Calculations on tetragonal CdMg$_{2}$Te$_{4}$Zn (P$\bar{4}$m2) (+2% biaxial strain parallel to (110)) with WC yield an E(ε) − E(0) of 3.107 meV per atom and a mean in-plane stress (negative in compression) of 0.745 GPa.

With DFT (r2SCAN), we obtain for rhombohedral Bi$_{6}$O$_{12}$W (R$\bar{3}$) (under +1.5% shear between [1$\bar{1}$00] and [11$\bar{2}$0]) an E(ε) − E(0) of 0.308 meV per atom and a shear component of the stress tensor of 0.421 GPa.

Calculations on rhombohedral F$_{3}$MoNa$_{3}$O$_{3}$ (R3) (-3% biaxial strain parallel to (0001)) with DFT (PBEsol) yield an E(ε) − E(0) of 7.592 meV per atom and a mean in-plane stress (negative in compression) of -3.114 GPa.

Calculations on rhombohedral graphite (C) (-1.6% biaxial strain parallel to (0001)) with GFN1-xTB (tight binding) yield an E(ε) − E(0) of 21.55 meV per atom and a mean in-plane stress (negative in compression) of -26.14 GPa.

With PET-OMAD-S (machine-learned potential), we obtain for trigonal In$_{3}$Ni$_{2}$ (P$\bar{3}$m1) (-1% biaxial strain parallel to (11$\bar{2}$0)) an E(ε) − E(0) of 2.024 meV per atom and a mean in-plane stress (negative in compression) of -1.919 GPa.

With PET-OMat-S (machine-learned potential), we obtain for Ag2PbO2 (C2/c) (-2.4% biaxial strain in the (010) plane) an E(ε) − E(0) of 5.289 meV per atom and a mean in-plane stress (negative in compression) of -1.901 GPa.

Calculations on monoclinic CdSSe$_{5}$Zn$_{5}$ (Cm) (under +2.4% shear between [001] and [010]) with DFT (PBEsol) yield an E(ε) − E(0) of 0.937 meV per atom and a shear component of the stress tensor of 0.552 GPa.

With DFT (r2SCAN), we obtain for orthorhombic ordered Zn$_{0.5}$Cd$_{0.5}$At$_{2}$ (P222$_{1}$) (under +5.4% shear between [010] and [001]) an E(ε) − E(0) of 3.598 meV per atom and a shear component of the stress tensor of 0.484 GPa.

Calculations on monoclinic ordered In$_{1.5}$Al$_{0.5}$S$_{3}$ (Cm) (under +1.2% shear between [100] and [010]) with DFT (LDA) (remark: doubtful: the cells may differ in a second way, such as a distortion that only some of them made, so their differences needn't come from the stated change) yield an E(ε) − E(0) of -0.340 meV per atom and a shear component of the stress tensor of 0.083 GPa.

Calculations on cubic PSc$_{4}$Se$_{3}$ (Pm$\bar{3}$m) (-2% biaxial strain parallel to (111)) with TM yield an E(ε) − E(0) of 6.774 meV per atom and a mean in-plane stress (negative in compression) of -2.745 GPa.

With DFT (PBEsol), we obtain for In2TeS (Pmn21) (+1.2% uniaxial strain along [001]) an E(ε) − E(0) of 0.973 meV per atom and a longitudinal stress in uniaxial tension (+) or compression (−) of 0.948 GPa.

With PET-OMat-S (machine-learned potential), we obtain for tetragonal InSc$_{2}$Te$_{2}$Y (P4mm) (+1.6% biaxial strain parallel to (001)) an E(ε) − E(0) of 4.291 meV per atom and a mean in-plane stress (negative in compression) of 1.534 GPa.

Calculations on rhombohedral CaN$_{2}$Zr (R$\bar{3}$m) (-0.5% biaxial strain parallel to (0001)) with DFT (r2SCAN) yield an E(ε) − E(0) of 1.021 meV per atom and a mean in-plane stress (negative in compression) of -2.230 GPa.

With PET-OMAD-S (machine-learned potential), we obtain for monoclinic O$_{8}$P$_{2}$SrTa (C2/m) (-1% biaxial strain parallel to (001)) an E(ε) − E(0) of 1.025 meV per atom and a mean in-plane stress (negative in compression) of -1.063 GPa.

With DFT (PBEsol), we obtain for monoclinic Al$_{3}$As$_{3}$GaP (Cm) (-1.5% biaxial strain parallel to (010)) an E(ε) − E(0) of 4.876 meV per atom and a mean in-plane stress (negative in compression) of -2.371 GPa.

Calculations on monoclinic S$_{3}$Zr (P2$_{1}$/m) (uniaxial strain ε = +1% along [100]) with DFT (LDA) yield an E(ε) − E(0) of 0.673 meV per atom and a longitudinal stress in uniaxial tension (+) or compression (−) of 1.086 GPa.

Calculations on orthorhombic AlAsGa$_{3}$Sb$_{3}$ (Pmm2) (+1.2% biaxial strain parallel to (100)) with DFT (r2SCAN) yield an E(ε) − E(0) of 3.085 meV per atom and a mean in-plane stress (negative in compression) of 1.485 GPa.

With Vashishta (force field), we obtain for hexagonal O$_{2}$Si (P6$_{3}$22) (ε = +2.4% along [0001], all other strain components zero) an E(ε) − E(0) of 2.185 meV per atom and a longitudinal stress in uniaxial tension (+) or compression (−) of 1.918 GPa.

Calculations on AlN (F-43m) (+2% biaxial strain in the (001) plane) with MEAM (force field) yield an E(ε) − E(0) of 4.095 meV per atom and a mean in-plane stress (negative in compression) of 2.651 GPa.

Calculations on 2H-WS2 (P63/mmc) (+2% uniaxial strain along [1-100], other dimensions held) with optB86b-vdW yield an E(ε) − E(0) of 5.095 meV per atom and a longitudinal stress in uniaxial tension (+) or compression (−) of 4.586 GPa.

With AM05, we obtain for CsPbInCl6 (P312) (-2.4% uniaxial strain along [11-20]) an E(ε) − E(0) of 0.775 meV per atom and a longitudinal stress in uniaxial tension (+) or compression (−) of -0.253 GPa.

Calculations on orthorhombic Ni$_{2}$P$_{2}$Sm (Fmmm) (+3% biaxial strain parallel to (001)) with SevenNet-l3i5 (machine-learned potential) yield an E(ε) − E(0) of 15.40 meV per atom and a mean in-plane stress (negative in compression) of 5.584 GPa.

Calculations on monoclinic CdI$_{6}$Sn$_{2}$ (C2/m) (ε = +1% along [100], all other strain components zero) with rVV10 yield an E(ε) − E(0) of 0.281 meV per atom and a longitudinal stress in uniaxial tension (+) or compression (−) of 0.223 GPa.

With DFT (PBEsol), we obtain for Mg2ZnO3 (Cc) (+2.4% biaxial strain in the (001) plane, other dimensions held) an E(ε) − E(0) of 12.29 meV per atom and a mean in-plane stress (negative in compression) of 6.594 GPa.